We ran LDA on P42/nmc tetragonal ZrO<sub>2</sub>, Nd on 12.5% of cation sites, compensating O vacancies on 3.12% of O sites (stress-free, one quasi-random Zr28Nd4O62 cell) (remark: not checked against measurements; 4f levels left out) and found that its calculated band gap (counting any defect levels) is 3.86 eV. We ran r2SCAN on the C–H complex (C<sub>i</sub>–H<sub>i</sub>) in 4H-SiC (4H polytype, charge -1, C1 symmetry, local vibrational mode: the 7th highest of 7 found about its light atoms, in a phonon gap) (remark: its lab check passed, but had no case like this; further local modes may be missing) and found that its isotope shift of the harmonic wavenumber (¹³C in place of ¹²C at the defect's C) is -3.4 cm-1. We ran a collision-limit estimate on ωB97M-V//PBE0-D3(BJ) on the gas-phase reaction MoO(OiPr)4 → MoO(OiPr)3 + OiPr (remark: not checked against measurements) and found that its log10 of an upper bound on the high-pressure rate constant in s⁻¹ (200 °C) is -7.6, its log10 of an upper bound on the high-pressure rate constant in s⁻¹ (300 °C) is -2.5 and its log10 of an upper bound on the high-pressure rate constant in s⁻¹ (400 °C) is 1.0. When an O atom (bonded to 1 Si at 1.59 Å and 1 Hf at 1.99 Å with an angle of 130°; bonded to the added Hf; 1.9 Å into the amorphous SiO2 from the interface) at interstitial Hf (charge +4; 1.4 Å into the amorphous SiO2 from the interface) in a stack of HfO<sub>2</sub> (monoclinic, (001) orientation) on SiO<sub>2</sub> (amorphous) is calculated with r²SCAN ΔSCF on HSE06 geometries (remark: atoms' shifts narrowly missed their lab check; one small model of the interface; includes a wider rearrangement of the stack; atoms move off their sites; includes this model's interface dipole), the core-level O 1s binding-energy shift (relative to the mean line inside the monoclinic HfO2 without the defect) is 1.96 eV. We ran scalar-relativistic r²SCAN on a neutral Cu atom interacting with a neutral Zr atom in vacuum (lowest electronic state found, head-on collision, by centre-of-mass energy) (remark: not checked against measurements; r2SCAN's free Zr atom has a configuration that isn't the lowest in CCSD(T)) and found that its distance of closest approach (at 1 eV) is 1.817 Å, its distance of closest approach (at 3 eV) is 1.703 Å, its distance of closest approach (at 10 eV) is 1.500 Å, its distance of closest approach (at 30 eV) is 1.280 Å, its distance of closest approach (at 100 eV) is 1.027 Å and its distance of closest approach (at 300 eV) is 0.808 Å. When a short-circuited TiN(111)/Al<sub>0.67</sub>Sc<sub>0.33</sub>N(0001)/TiN(111) capacitor with a wurtzite film and Ti-terminated electrodes (8 cation planes thick, ordered alloy with zigzag chains of the rarer cation, rock-salt TiN strained to fit the film, single domain, with 1/3 N added for each outermost cation at its top interface, polarized away from the top interface) is calculated with r²SCAN+rVV10 (remark: not checked against measurements), the mean out-of-plane polar cation-anion offset in the bulk is 0.50 Å. We ran r²SCAN+rVV10 on SiH2(NMe2)2 adsorbed on bare Ge(100), with buckled dimers (p(2×2)) (coverage 0.78 per nm², intact) (remark: this method missed its lab check) and found that its adsorption energy (negative if bound) is -1.62 eV. When the reaction Ru(acac)(CO)* → Ru(acac)* + CO* on Ru(0001) (acac: acetylacetonate) is calculated with optB88-vdW//rev-vdW-DF2 (remark: the same calculation in rev-vdW-DF2 missed its lab check), the activation barrier from the adsorbed reactant is 0.27 eV. When gaseous C2F5Br⁻ (doublet, anion of: bromopentafluoroethane) is calculated with ωB97X-D3(BJ), the least positive Hirshfeld charge on one F atom is -0.12 e, the most positive Hirshfeld charge on one F atom is -0.09 e, the least positive Hirshfeld charge on one C atom is 0.00 e, the most positive Hirshfeld charge on one C atom is 0.16 e, the Hirshfeld charge on the Br atom is -0.63 e and the lowest Hirshfeld spin population on one F atom is 0.00. When an O atom (bonded to 3 In and 1 Zn; 3.12 Å from the defect) at interstitial H (charge -1; as H on metal; nearest metals In at 1.8 Å, In at 2.0 Å, In at 2.9 Å, In at 3.0 Å and Ga at 3.0 Å) in a-InGaZnO (In:Ga:Zn = 4:1:1) is calculated with r2SCAN (remark: not checked against measurements; a learned potential made the glass; usually not the lowest form at this charge; without the cell's charged background, about 0.2 eV higher per unit of positive charge; with the core hole its sign may differ), the initial-state O 1s binding-energy shift (relative to its element's mean in the defect-free film) is -0.23 eV and the initial-state O 1s binding-energy shift (relative to the same atom without the defect) is 0.05 eV. We ran B3LYP-D4/C-PCM on the third intermediate in the aqueous cleavage of the Si-O bond of Si(OSiH3)2F-OSiH3 (a cluster model of SiO2) by NH3 (3 further explicit waters, etchant at 1 mol/L, associative path; at this point: adduct) and found that its Si-O distance (bond to the leaving group) is 1.718 Å, its Si-N distance (new bond) is 1.963 Å and its angle between the new bond and the bond to the leaving group is 88 degrees. When a Zn atom (bonded to 4 O; to 3 O without the defect; 2.94 Å from the defect) at interstitial H (charge -1; as H on metal; nearest metals In at 1.8 Å, In at 2.1 Å, Zn at 2.9 Å, In at 3.4 Å and In at 3.5 Å) in amorphous InGaZnO4 of low density (5.53 g/cm³) is calculated with HSE06 on r²SCAN geometries (remark: such values missed their lab check; a learned potential made the glass; usually not the lowest form at this charge; the sign means little, as η is near 1), the quadrupole coupling C_Q of ⁶⁷Zn is -45.4 MHz.